r2SCAN ΔSCF gives a metal with a share of the trapped electrons at interstitial H (charge -1; with two electrons trapped on metals) in a-In–Ga–Zn–O with cation ratio In:Ga:Zn = 3:2:1 (remark: not checked against measurements; a learned potential made the glass; without the cell's charged background, about 0.2 eV higher per unit of positive charge; most sites may ionize in a larger cell; some sites include a lasting rearrangement of the glass; most sites are probably less stable than at charge +1) a core-level In 3d binding-energy shift (relative to its element's mean in the defect-free film, mean over 45 sites where that is In) of -0.36 eV, a core-level In 3d binding-energy shift (relative to its element's mean in the defect-free film, lowest of 45 sites where that is In) of -0.87 eV, a core-level In 3d binding-energy shift (relative to its element's mean in the defect-free film, highest of 45 sites where that is In) of 0.09 eV, a core-level In 3d binding-energy shift (relative to its element's mean in the defect-free film, mean over the 10 sites where it's bonded to 3 O) of -0.41 eV, a core-level In 3d binding-energy shift (relative to its element's mean in the defect-free film, mean over the 22 sites where it's bonded to 4 O) of -0.33 eV and a core-level In 3d binding-energy shift (relative to its element's mean in the defect-free film, mean over the 11 sites where it's bonded to 5 O) of -0.37 eV.
r2SCAN+rVV10 gives layered hexagonal GaN co-doped with 8.33 cat% Ca and 8.33 cat% Si, held flat (-2% biaxial strain relative to the wurtzite phase's (0001) plane, one Ga40Ca4Si4N48 SQS cell) a mean Bader charge of Ga of 1.64 e, a mean Bader charge of Ca of 1.43 e, a mean Bader charge of Si of 3.13 e and a mean Bader charge of N of -1.75 e.
harmonic transition-state theory on optB88-vdW//rev-vdW-DF2 gives the decomposition Al(N(CH3)2)3(a) → Al(N(CH3)2)2(a) + N(CH3)2(a) on pre-covered Al/Sc-terminated Al3Sc(111), 5.4 I nm⁻² (slab cell with a surface area of 2.03 nm²) (remark: the same calculation in rev-vdW-DF2 missed its lab check on clean surfaces' barriers; any barrier to entering the layer is left out; may be too fast, as any rise to the separated fragments isn't counted) a log10 of the reaction probability per collision from the gas (300 °C, if the layer doesn't block it) of -5.2.
PBEsol on r2SCAN geometries predicts that a Zr substitutional on Si (ZrSi) in TiSi2 (space group #63) (most favorable crystallographically distinct site) (remark: not checked against measurements) has a solution energy (against bulk Zr and bulk Si) of 1.16 eV.
LDA predicts that P42/nmc tetragonal HfO2, Ba on 6.25% of cation sites, compensating O vacancies on 3.12% of O sites (in-plane cell vectors of the polar phase's (111) plane scaled by 0% biaxial strain, own orientation of lowest energy, one special quasi-random Hf30Ba2O62 cell) (remark: not checked against measurements; the tetragonal cell is distorted, and is tetragonal only on average) has a shortest edge of the pseudocubic cell of 5.040 Å, a middle edge of the pseudocubic cell of 5.106 Å and a longest edge of the pseudocubic cell of 5.126 Å.
HSE06 predicts that K on Be's site in wurtzite BeO (space group P63mc) (with the pure elements as reservoirs) (remark: not checked against measurements) has a formation energy with Fermi level in mid gap of 7.50 eV, a most stable charge with Fermi level in mid gap of -1 e, a formation energy with Fermi level at valence band top (charge +1) of 9.72 eV, a formation energy with Fermi level at valence band top (charge 0) of 10.66 eV and a formation energy with Fermi level at valence band top (charge -1) of 12.28 eV.
CCSD(T)//ωB97X-D3(BJ) gives Cl atom loss from gaseous NbF2Cl3 to form NbF2Cl2 (remark: not checked against measurements; some of this molecule's thresholds have a large triples correction) a bond dissociation energy at 0 K of 3.24 eV.
r2SCAN on r2SCAN+rVV10 geometries gives a free-standing GeO2(100) thin film (rutile, P42/mnm, 6 cation layers) (2×2 supercell, 3 HF adsorbed on each surface per 51 Å² cell) (remark: not checked against measurements) a surface energy (mean of both faces, relative to the crystal and free HF at 0 K) of -0.10 J/m2, an energy relative to the bulk rutile (P42/mnm) phase and free HF at 0 K of -27.5 meV per cation and an energy change from the bare film (per HF taken up, negative if favorable) of -1.368 eV.
r2SCAN gives a Rh interstitial defect (Rh_i) in cubic GaAs (lowest-energy configuration for each charge state) a relaxation volume (charge 0) of 10.3 Å³, a slope of the formation energy with tensile biaxial strain in the (001) plane (charge 0, minimum over orientations) of -84 meV/%, a slope of the formation energy with tensile biaxial strain in the (001) plane (charge 0, maximum over orientations) of 9 meV/%, a slope of the formation energy with tensile strain under uniaxial stress along [110] (charge 0, minimum over orientations) of -41 meV/% and a slope of the formation energy with tensile strain under uniaxial stress along [110] (charge 0, maximum over orientations) of 17 meV/%.
optB86b-vdW on r2SCAN geometries predicts that vacancy-mediated Nb diffusion in Ti2AlC (space group #194) (Al-site substitutional–vacancy pair, vacancy also on the Al site) (remark: the same calculation in r2SCAN missed its lab check; an upper bound; diffusion in real samples may be far faster) has an activation energy of diffusion with equilibrium vacancies (against bulk Al) of 3.55 eV.
harmonic transition-state theory on optB88-vdW//rev-vdW-DF2 gives the dissociation step *CH2C → *CH2 + *C on the Al-terminated (10-11) facet of Ni2Al3 (remark: the same calculation in rev-vdW-DF2 missed its lab check on barriers) a log10 of the forward rate constant in s⁻¹ (200 °C) of -3.7, a log10 of the forward rate constant in s⁻¹ (300 °C) of -0.7, a log10 of the forward rate constant in s⁻¹ (400 °C) of 1.4 and a log10 of the backward rate constant in s⁻¹ (300 °C, per site at unit coverages) of -5.0.
r2SCAN+rVV10//rev-vdW-DF2 gives the reaction AlH3(N(CH3)3)* → AlH3* + N(CH3)3* on Al-terminated RuAl(100) precovered with 2.5 acac per nm² (1.61 nm² cell, acac: acetylacetonate) (remark: the same calculation in rev-vdW-DF2 missed its lab check on clean surfaces' barriers; the barrier may be too high, as the path starts above the reactants' lowest state) an activation barrier from the adsorbed reactant of 1.00 eV and an energy of the transition state relative to the gas-phase reactant of -1.15 eV.
HSE06 ΔSCF predicts that a Si atom (bonded to 3 O at 1.59 to 1.63 Å and 1 Si at 2.39 Å; 1.1 Å from the defect's centre; 4.2 Å into the amorphous SiO2 from the interface) at an O vacancy (charge 0; 3.1 Å into the amorphous SiO2 from the interface) in a stack of SiO2 layer on the 4H-SiC(11-20) surface (remark: atoms' shifts narrowly missed their lab check; one small model of the interface; the frozen core made Si's shifts 12% too large in test molecules) has a core-level Si 2p binding-energy shift (relative to the same atom without the defect) of -0.65 eV.
r2SCAN on r2SCAN+rVV10 geometries predicts that a surface Ga atom (bonded to 3 O, and to 2 F of the adsorbate; 0.1 Å above the adsorbate-free surface's top heavy atom) beside reacted MoF6 (split into F4Mo (on Ga and O) and 2 × F (on Ga)) on pristine β-Ga2O3(010) (adsorbed at a surface density of 0.73 × 10¹⁴ per cm²) (remark: the surface is metastable, as it has a lower form; other products may be lower) has a Bader charge of Ga (ground state) of 2.00 e and a Bader charge of Ga (with the core hole, counting its charge) of 2.40 e.
ωB97X-D3(BJ) predicts that gaseous doublet CoH(CH3O)Cl2 (remark: a species has a lower, rearranged form; a species is a high-lying doublet, not what would really form) has a dipole moment of 3.22 D.
HSE06 on r2SCAN+rVV10 geometries gives polar orthorhombic (Pca21) HfO2 with Al on 9.38% of the cation sites and V on 9.38% of the cation sites (stress-free, one quasi-random Hf26Al3V3O64 cell, uniform polarization reversal through the tetragonal structure) (remark: not checked against measurements; the tetragonal structure is distorted; the reversed state isn't stable) a barrier to reach the tetragonal phase of 4.5 meV per formula unit.
r2SCAN gives MgAl2O4 (space group Fd-3m) (spinel structure, in shear on (111) along [11-2], other stresses relaxed) (remark: this method missed its lab check; in r2SCAN an instability sets in before the peak) an ideal shear strength (first peak of the true stress) of 25.0 GPa and a ratio of the ideal strength to the shear modulus of 0.320.
r2SCAN gives tantalum at the Σ9 (114)[1-10] symmetric tilt grain boundary in bcc tungsten (replacing the least crowded tungsten atom, one solute atom for every 0.85 nm²) (remark: this method missed its lab check) a segregation energy from a substitutional site in bulk W (negative if bound) of -0.67 eV.
binary-encounter-Bethe (BEB) theory on G0W0 levels//ωB97X-D3(BJ) gives gaseous WF5(SMe) (name: pentafluoro(methanethiolato)tungsten) (remark: not checked against measurements) a total electron-impact ionization cross section at 100 eV of 16.1 Å², a total electron-impact ionization cross section at 200 eV of 14.0 Å², a total electron-impact ionization cross section at 500 eV of 8.91 Å² and a total electron-impact ionization cross section at 1000 eV of 5.59 Å².
PBEsol ΔSCF on r2SCAN+rVV10 geometries predicts that a C atom (in C4H12HfN2; bonded to 3 H and N; one of 4 alike) of the adsorbed product of the step Hf(NMe2)3* → Hf(NMe2)2* + NMe2* (earlier: Hf(NMe2)4 dissociates at its bond to NMe2) on bare m-ZrO2(-111) surface (adsorbed at a surface density of 0.75 × 10¹⁴ per cm²) (remark: its lab check passed, but had no case like this; the product may have lower forms) has a core-level C 1s binding energy (from the vacuum level of the adsorbate-free surface, calibrated to one measured line) of 290.84 eV.
HSE06 on r2SCAN geometries gives a Zn atom (bonded to 4 O; 3.82 Å from the defect) at an O vacancy (charge 0; the missing O was bonded to 2 Ga and 1 Zn; nearest metals Ga at 1.6 Å, Ga at 1.7 Å, Zn at 2.7 Å, Ga at 3.4 Å and Zn at 3.5 Å) in a-In–Ga–Zn–O with cation ratio In:Ga:Zn = 2:3:1 (remark: such values missed their lab check; a learned potential made the glass) a quadrupole coupling C_Q of ⁶⁷Zn of 34.8 MHz.
PBEsol gives the band of the Ga-O stretch of O bonded to Ga and Si (one mode per cell) at the reacting site after the step O-SiH3* + H2O → O-SiH2(OH)* + H2 (earlier: SiH3(NiPr2) binds at O-H and loses NiPr2 as HNiPr2) on amorphous InGaZnO4 with 6.9 OH per nm² (1.2 nm² cell) (remark: such values missed their lab check in r2SCAN+rVV10; one small patch, and a learned potential made the glass; the product may have lower forms) a harmonic wavenumber of 514 cm-1.
r2SCAN+rVV10 gives the etch step (*N)SiF3 + HF(g) + H2O(g) → *NH + H2O(g) + SiF4(g) (HF breaking the last Si-N back bond, with H2O as the proton's relay; once the site has reacted with 2 HF; the site also has a dative bond) on β-Si3N4(0001) with 6.0 NH2 and 6.0 NH per nm² (1.50 nm² cell) (remark: not checked against measurements; the reference surface relaxed to a lower form) a reaction energy (from the separated reactants to the separated products) of -0.58 eV, a reaction energy (from the separated reactants to the adsorbed products, before desorption) of -2.07 eV and a desorption energy of both gaseous products of 1.49 eV.
HSE06 gives the complex formed by a Ti substitutional on Hf and an Al substitutional on Si (TiHf–AlSi) in hafnon (HfSiO4) (charge +2, spin 3/2, about C1 symmetry, nucleus: Si with 4 O at 1.60 to 1.66 Å, 3.52 Å from the atom with the most spin) (remark: the isotropic part lacks core polarization) an isotropic ²⁹Si hyperfine coupling a of 12.3 MHz and an axial ²⁹Si hyperfine coupling b (A∥ = a + 2b) of -0.25 MHz.